Computed values

r²SCAN gives TiTaNb$_2$Ru$_4$ in No. 38 (external pressure of 4 GPa) a calculated band gap E$_g$ of 0.00 eV. LDA gives Ba$_2$TiRuO$_6$ in No. 123 ((001) in-plane biaxial strain of -1.5%) an electronic density of states near the Fermi level (within about 0.2 eV) of 0.364 states/eV per atom. PET-OMAD-S (machine-learned potential) predicts that β-quartz silicon(IV) oxide ((0001) in-plane biaxial strain of -2.4%) has an elastic strain energy of 6.712 meV/atom and an average in-plane stress (tensile positive) of -3.218 GPa. GGA-PBEsol gives ZrPbS in No. 129 (external pressure of 0.5 GPa) a mean atomic volume of 21.3 Å³ per atom. PET-OMAD-S (machine-learned potential) gives Bi$_2$Sb$_2$P$_3$Br$_3$ in No. 8 a formation energy from the elements of 0.01 eV atom⁻¹. LDA predicts that Ge2SiC in P3m1 (at 1 GPa) has an electronic density of states near the Fermi level (within about 0.2 eV) of 0.414 states/eV per atom and a Fermi velocity averaged over the Fermi surface of 6.531 10⁵ m/s. r²SCAN predicts that Zr$_3$HfO$_8$ in No. 25 (+1% strain applied along the [001] axis) has a mean atomic volume of 11.3 Å³ per atom. LDA predicts that W3MoO12 in P4/mmm has a calculated lowest direct band-gap energy E$_{dir}$ of 0.218 eV. PBE+U predicts that Ag2CoMn3O8 in R3m has a maximum spin magnetic moment on a single atom of 3.420 μB. r²SCAN predicts that ScCu$_2$InO$_4$ in No. 12 (-0.75% strain applied along the [001] axis) has a lattice parameter along the a axis of 11.68 angstrom, a b of 3.273 angstrom, a unit cell dimension c of 5.636 angstrom, a density of 5.484 g/cm3, an average nearest-neighbor distance of 1.912 angstrom and a min. In–1NN distance of 2.176 angstrom. revPBE predicts that RuCo2NiSi8 in C2/m (-0.5% biaxial strain in the (010) plane) (remark: doubtful: the average over energy may be far from the value at the Fermi level itself, and can even change the other way) has an electronic density of states near the Fermi level (within about 0.4 eV) of 0.389 states/eV per atom. GGA-PBEsol predicts that a sheet of Hf$_3$ZrSe$_8$ has a conduction band minimum below the vacuum level of 5.09 eV. r²SCAN+SOC gives Ca4Bi2PN in Amm2 (on the lattice of Sr4Bi2PN) an electronic density of states near the Fermi level (within about 0.2 eV) of 0.232 states/eV per atom. rev-vdW-DF2 predicts that Sn$_4$S$_3$Se in No. 44 (remark: doubtful: the gap is so narrow that the bands may be inverted) has a hole effective mass m$_h$* harmonically averaged over directions of 0.112 m_0. GGA-PBEsol gives CoAl in P213 an electronic density of states near the Fermi level (within about 0.2 eV) of 0.819 states/eV per atom. r²SCAN predicts that rhodochrosite (manganous carbonate) ((10$\bar{1}$0) in-plane biaxial strain of -1%) has a calculated lowest direct band-gap energy E$_{dir}$ of 3.345 eV. GGA-PBEsol predicts that InAs in Fm-3m (on the lattice of InSb) has an electronic density of states near the Fermi level (within about 0.2 eV) of 0.746 states/eV per atom and a Fermi velocity averaged over the Fermi surface of 7.433 10⁵ m/s. GGA-PBE gives TaMo$_2$ in No. 139 a formation energy from the elements of -0.17 eV atom⁻¹. GGA-PBEsol gives PtAu in No. 187 ((0001) in-plane biaxial strain of +1.5%) a Fermi velocity averaged over the Fermi surface of 6.559 10⁵ m/s and an average in-plane stress (tensile positive) of 5.056 GPa. GGA-PBE predicts that La2AlAs3 in P-6m2 (at 1 GPa) has an electronic density of states near the Fermi level (within about 0.2 eV) of 0.444 states/eV per atom. vdW-DF-cx gives Li$_4$GeO$_4$ (lithium orthogermanate) in No. 63 a calculated lowest direct band-gap energy E$_{dir}$ of 4.273 eV. GGA-PBEsol gives LiCaCuAl in F-43m a density of 3.212 g/cm3, an average nearest-neighbor distance of 2.848 angstrom, a lattice parameter along the a axis of 6.577 angstrom and a mean distance d$_{avg}$ of the 8 nearest atoms from the Cu site of 2.848 angstrom. PBE+D3(BJ) gives ScSbSe2Te in R3m a bulk modulus of 38 GPa. GGA-PBEsol predicts that Tl$_2$ClBr in No. 123 has a mean atomic volume of 33.4 Å³ per atom. PBE+D3(BJ) gives NbWS$_3$Se in No. 156 (+1% strain applied along the [11$\bar{2}$0] axis) a mean strain normal to the load axis of -0.183 %. GGA-PBEsol gives TiVO$_4$ in No. 14 (-2.4% strain applied along the [100] axis) a magnetic moment per atom of 0.17 μ_B/atom. MACE-MPA-0 (machine-learned potential) predicts that AuIn in No. 123 (+1% strain applied along the [001] axis) has an elastic strain energy of 0.067 meV/atom and a tension-positive uniaxial stress of 0.091 GPa. PET-MAD-S 1.6+D3(BJ) (machine-learned potential) gives Mo₂ReS₈Ta in Pmm2 (biaxially strained by +2% in the (010) plane) a mean atomic volume of 18.6 Å³ per atom. GW (G0W0 from PBE) predicts that B1 lithium hydride has a calculated band gap E$_g$ of 4.85 eV. GGA-PBE predicts that PtNiSi$_2$ in No. 31 ((100) in-plane biaxial strain of -1.6%) has an electronic density of states near the Fermi level (within about 0.2 eV) of 0.274 states/eV per atom, an elastic strain energy of 4.195 meV/atom and an average in-plane stress (tensile positive) of -3.117 GPa. GGA-PBE gives ZrTa$_3$Si$_4$ in No. 25 (external pressure of 8 GPa) an electronic density of states near the Fermi level (within about 0.2 eV) of 0.402 states/eV per atom. PBE0@PBE predicts that InGa4AlP6 in P3m1 has a calculated band gap E$_g$ of 2.39 eV.